{"compound": "CaYRh6B4", "space_group": "Pmmm", "method": "r2SCAN meta-GGA", "resistivity times mean free path along worst axis [×10⁻¹⁶ Ω m²]": 23.4, "spin polarisation of current [%]": 9}
{"compound": "Ta5AlSi2", "space_group": "I4/mcm", "method": "r2SCAN meta-GGA", "resistivity times mean free path along worst axis [×10⁻¹⁶ Ω m²]": 38.9}
{"compound": "Hf2Te", "space_group": "C2/m", "method": "r2SCAN meta-GGA", "resistivity times mean free path along worst axis [×10⁻¹⁶ Ω m²]": 56.9}
{"compound": "TiMn2Co5", "space_group": "I4/mmm", "method": "r2SCAN meta-GGA", "resistivity times mean free path along worst axis [×10⁻¹⁶ Ω m²]": 37.6, "spin polarisation of current [%]": 55}
{"compound": "La6NiZn5", "space_group": "Immm", "method": "r2SCAN meta-GGA", "resistivity times mean free path along worst axis [×10⁻¹⁶ Ω m²]": 24.5}
{"compound": "Ni2Pd5Pt2", "space_group": "C2/m", "method": "r2SCAN meta-GGA", "resistivity times mean free path along worst axis [×10⁻¹⁶ Ω m²]": 11.6, "spin polarisation of current [%]": 16}
{"compound": "La4RhSb", "space_group": "C2/c", "method": "r2SCAN meta-GGA", "resistivity times mean free path along worst axis [×10⁻¹⁶ Ω m²]": 50.6}
{"compound": "Sc2Pt2CuZn", "space_group": "Ibam", "method": "r2SCAN meta-GGA", "resistivity times mean free path along worst axis [×10⁻¹⁶ Ω m²]": 18.2}